DFT results

Crystal & Symmetry & System & Theory & Remark & Result & experiment \\
\hline
TiGeSi(110) & Fdd2 & 10.6 Å thick & r²SCAN & - & calculated Eg 0.0 eV & - \\
ordered Hg0.4Zn0.6S & R3m & - & Stillinger-Weber (force field) & without LO-TO splitting & maximum zone-center phonon frequency (no LO-TO splitting) 455 cm-1 & - \\
B20 cobalt monogermanide(001) & - & 7.0 Å thick & PET-OMAD-S (machine-learned potential) & - & surface energy σ 1.5 J/m² & - \\
TiPdCdZn & Pmm2 & - & GGA-PBEsol & - & density of states within about 0.4 eV of the Fermi energy 0.760 states/eV per atom; G_Hill 30.60 GPa; VRH Young's modulus 84.94 GPa & - \\
zinc-blende cadmium(II) sulfide & F-43m & - & HSE06@PBE & - & calculated direct band gap 2.037 eV & band gap = 2.4 eV (zincblende, 300 K, direct) \\
LaTe3 (lanthanum tritelluride) & - & neutral lanthanum vacancy defect (Vac_La) in a sheet, cell size N_atoms = 32 & GGA-PBEsol & - & work function Φ 5.4 eV & - \\
TaNbCN & P3m1 & - & r²SCAN & - & a-axis length 3.024 angstrom; c-axis lattice parameter 5.498 angstrom & - \\
Zr4WC5 & R-3m & neutral H interstitial, 30-atom cell & r²SCAN & - & largest host-atom relaxation distance 0.197 angstrom & - \\